Computed values

formula; space group; case; functional; remark; energy of substitution [eV]
Zn2Rh4MgGe; No. 123; substitutional Ni impurity at the Zn site (Ni_Zn) (site 2 of 2), site fraction 1/8; GGA-PBEsol; -; 1.4
AgNCO; No. 11; substitutional As impurity at the O site (As_O), site fraction 1/8; DFT-LDA; doubtful: it includes the strain energy of another functional's geometry; 2.0
Cr3Si; No. 223; substitutional Mg impurity at the Si site (Mg_Si), site fraction 1/8; r²SCAN+rVV10; -; 3.8
SnZnCu2S3Se; No. 1; substitutional Te impurity at the S site (Te_S) (site 2 of 3), site fraction 1/12; r²SCAN+D3(BJ); doubtful: it includes the strain energy of another functional's geometry; 1.1